Calculated properties

## MoSTe (F-43m, no. 216)
PET-MAD-S 1.6 (machine-learned potential) results
VRH shear modulus G: 11.86 GPa
isotropic Young's modulus in the Voigt–Reuss–Hill (VRH) scheme: 33.05 GPa
elastic constant C11: 59.55 GPa
elastic constant C12: 47.64 GPa
elastic constant C44: 18.76 GPa
isotropic Poisson ratio (VRH): 0.393

## InGa2Sb3 (P63mc, no. 186)
DFT (LDA) results
VRH shear modulus G: 26.94 GPa
isotropic Young's modulus in the Voigt–Reuss–Hill (VRH) scheme: 68.76 GPa
elastic constant C11: 88.29 GPa
elastic constant C12: 35.36 GPa
elastic constant C13: 26.16 GPa
elastic constant C33: 108.9 GPa

## LuTi2S4I (P4/mmm, no. 123)
SevenNet-l3i5 (machine-learned potential) results
VRH shear modulus G: 20.91 GPa
isotropic Young's modulus in the Voigt–Reuss–Hill (VRH) scheme: 55.86 GPa
elastic constant C11: 146.6 GPa
elastic constant C12: 59.13 GPa
elastic constant C13: 25.51 GPa
elastic constant C33: 60.60 GPa

## γ-Fe
EAM (force field) results
remark: not the ground state
VRH shear modulus G: 28.67 GPa
isotropic Young's modulus in the Voigt–Reuss–Hill (VRH) scheme: 78.59 GPa
elastic constant C11: 105.6 GPa
elastic constant C12: 98.76 GPa
elastic constant C44: 80.00 GPa
isotropic Poisson ratio (VRH): 0.370
observed: Young's modulus = 120 GPa (austenite (fcc), 1185 K, dynamic technique), C11 = 154 GPa (γ (fcc), single crystal, 1428 K, adiabatic, approximate), C12 = 122 GPa (γ (fcc), single crystal, 1428 K, adiabatic, approximate), C44 = 77 GPa (γ (fcc), single crystal, 1428 K, adiabatic, approximate); Fe (Im-3m): shear modulus = 81.6 GPa (293 K); Fe (α): Poisson's ratio = 0.29 (298 K, isotropic solid)

## Sr6CN2Se (P4/mmm)
SevenNet-0 (machine-learned potential) results
VRH shear modulus G: 26.18 GPa
isotropic Young's modulus in the Voigt–Reuss–Hill (VRH) scheme: 65.26 GPa
elastic constant C11: 87.80 GPa
elastic constant C12: 20.56 GPa
elastic constant C13: 18.77 GPa
elastic constant C33: 94.53 GPa

## dhcp Al (P63/mmc, no. 194)
MACE-MPA-0 (machine-learned potential) results
VRH shear modulus G: 24.97 GPa
isotropic Young's modulus in the Voigt–Reuss–Hill (VRH) scheme: 67.85 GPa
elastic constant C11: 119.8 GPa
elastic constant C12: 65.59 GPa
elastic constant C13: 58.34 GPa
elastic constant C33: 117.6 GPa
observed: Al (Fm-3m): Young's modulus = 71 GPa (in tension); Al (fcc, Fm-3m): shear modulus = 26 GPa

## Ga6N5P (P3m1, no. 156)
GFN1-xTB (tight binding) results
VRH shear modulus G: 41.24 GPa
isotropic Young's modulus in the Voigt–Reuss–Hill (VRH) scheme: 106.5 GPa
elastic constant C11: 142.2 GPa
elastic constant C12: 56.73 GPa
elastic constant C13: 48.68 GPa
elastic constant C33: 175.2 GPa

## SiC (P-6m2, no. 187)
rev-vdW-DF2 results
VRH shear modulus G: 61.39 GPa
isotropic Young's modulus in the Voigt–Reuss–Hill (VRH) scheme: 151.3 GPa
elastic constant C11: 521.1 GPa
elastic constant C12: 172.1 GPa
elastic constant C13: 3.30 GPa
observed: SiC (α (6H), P63mc): Young's modulus = 450 GPa; SiC (α, P63mc): shear modulus = 191 GPa (ceramic, extrapolated to zero porosity)

## K4SnS4 (P-43m, no. 215)
PET-MAD-S 1.6 (machine-learned potential) results
VRH shear modulus G: 11.22 GPa
isotropic Young's modulus in the Voigt–Reuss–Hill (VRH) scheme: 28.32 GPa
elastic constant C11: 39.66 GPa
elastic constant C12: 9.93 GPa
elastic constant C44: 9.29 GPa
isotropic Poisson ratio (VRH): 0.262

## cubic Na3Bi
DFT-PBEsol results
remark: doubtful
VRH shear modulus G: 9.64 GPa
isotropic Young's modulus in the Voigt–Reuss–Hill (VRH) scheme: 24.97 GPa
elastic constant C11: 23.78 GPa
elastic constant C12: 18.64 GPa
elastic constant C44: 21.34 GPa
isotropic Poisson ratio (VRH): 0.295

## Ba2Pd4PSb3 (P4mm, no. 99)
PET-OMat-S (machine-learned potential) results
VRH shear modulus G: 21.67 GPa
isotropic Young's modulus in the Voigt–Reuss–Hill (VRH) scheme: 56.74 GPa
elastic constant C11: 108.0 GPa
elastic constant C12: 27.37 GPa
elastic constant C13: 39.37 GPa
elastic constant C33: 48.03 GPa

## Ti3Ir3Ge2Si (P3)
MACE-MPA-0 (machine-learned potential) results
remark: doubtful
VRH shear modulus G: 69.41 GPa
isotropic Young's modulus in the Voigt–Reuss–Hill (VRH) scheme: 186.1 GPa
isotropic Poisson ratio (VRH): 0.341
speed of sound (longitudinal, polycrystalline): 5.139 km s⁻¹
polycrystalline shear wave velocity: 2.527 km s⁻¹
Debye temperature from elastic wave velocities: 341.3 K

## Ga2AlP3 (Imm2, no. 44)
MACE-MPA-0 (machine-learned potential) results
VRH shear modulus G: 42.13 GPa
isotropic Young's modulus in the Voigt–Reuss–Hill (VRH) scheme: 108.5 GPa

## CuPt-ordered InGaAs2
DFT-PBE results
remark: doubtful
VRH shear modulus G: 29.87 GPa
isotropic Young's modulus in the Voigt–Reuss–Hill (VRH) scheme: 75.76 GPa
isotropic Poisson ratio (VRH): 0.268
empirically predicted hardness HV: 4.510 GPa
speed of sound (longitudinal, polycrystalline): 4.258 km s⁻¹
polycrystalline shear wave velocity: 2.396 km s⁻¹

## CdZnSe2 (P-4m2, no. 115)
DFT-PBE results
VRH shear modulus G: 19.88 GPa
isotropic Young's modulus in the Voigt–Reuss–Hill (VRH) scheme: 52.65 GPa
elastic constant C11: 81.16 GPa
elastic constant C12: 25.94 GPa
elastic constant C13: 42.07 GPa

## HfZrCrN3 (P3m1, no. 156)
MACE-MPA-0 (machine-learned potential) results
VRH shear modulus G: 112.1 GPa
isotropic Young's modulus in the Voigt–Reuss–Hill (VRH) scheme: 289.6 GPa
elastic constant C11: 396.8 GPa
elastic constant C12: 164.1 GPa
elastic constant C13: 152.6 GPa
elastic constant C33: 354.4 GPa

## CoAl (Pm-3m, no. 221), in the RuAl lattice
SevenNet-0 (machine-learned potential) results
VRH shear modulus G: 34.93 GPa
isotropic Young's modulus in the Voigt–Reuss–Hill (VRH) scheme: 89.45 GPa
elastic constant C11: 96.76 GPa
elastic constant C12: 53.43 GPa
elastic constant C44: 48.12 GPa
isotropic Poisson ratio (VRH): 0.280
observed: unstrained CoAl (B2, Pm-3m): Young's modulus = 294 GPa

## Al4TeSe2S (P3m1)
PET-MAD-S 1.6+D3(BJ) (machine-learned potential) results
VRH shear modulus G: 17.06 GPa
isotropic Young's modulus in the Voigt–Reuss–Hill (VRH) scheme: 42.15 GPa
elastic constant C11: 93.37 GPa
elastic constant C12: 24.57 GPa
elastic constant C13: 7.69 GPa
elastic constant C33: 25.12 GPa

## SnHg2S3 (Immm, no. 71)
PET-MAD-S 1.6 (machine-learned potential) results
VRH shear modulus G: 12.74 GPa
isotropic Young's modulus in the Voigt–Reuss–Hill (VRH) scheme: 35.87 GPa

## Sc2CdSnO6 (P-6m2, no. 187)
MACE-MPA-0+D3(BJ) (machine-learned potential) results
VRH shear modulus G: 28.08 GPa
isotropic Young's modulus in the Voigt–Reuss–Hill (VRH) scheme: 78.89 GPa
elastic constant C11: 216.3 GPa
elastic constant C12: 190.6 GPa
elastic constant C13: 91.04 GPa
elastic constant C33: 147.3 GPa

## ScCoH2 (Pmmm, no. 47)
PET-OMat-S (machine-learned potential) results
VRH shear modulus G: 23.08 GPa
isotropic Young's modulus in the Voigt–Reuss–Hill (VRH) scheme: 64.70 GPa
isotropic Poisson ratio (VRH): 0.402
speed of sound (longitudinal, polycrystalline): 5.476 km s⁻¹
polycrystalline shear wave velocity: 2.218 km s⁻¹
Debye temperature from elastic wave velocities: 354.6 K

## B2 ZnTi (Pm-3m, no. 221)
DFT (LDA) results
VRH shear modulus G: 53.72 GPa
isotropic Young's modulus in the Voigt–Reuss–Hill (VRH) scheme: 143.1 GPa
elastic constant C11: 161.7 GPa
elastic constant C12: 132.4 GPa
elastic constant C44: 117.9 GPa
isotropic Poisson ratio (VRH): 0.332

## fluorite CdF2 (Fm-3m)
LDA+U results
VRH shear modulus G: 36.23 GPa
isotropic Young's modulus in the Voigt–Reuss–Hill (VRH) scheme: 99.31 GPa
elastic constant C11: 203.7 GPa
elastic constant C12: 89.64 GPa
elastic constant C44: 26.52 GPa
observed: shear modulus = 33 GPa, C11 = 184 GPa (cubic), C12 = 66.74 GPa (fluorite, single crystal, 300 K, ultrasonic), C44 = 21.75 GPa (fluorite, single crystal, 300 K, ultrasonic)

## Cu2GaAlO4 (P-3m1, no. 164)
DFT-PBEsol results
VRH shear modulus G: 70.71 GPa
isotropic Young's modulus in the Voigt–Reuss–Hill (VRH) scheme: 186.8 GPa
elastic constant C11: 267.8 GPa
elastic constant C12: 82.45 GPa
elastic constant C13: 102.6 GPa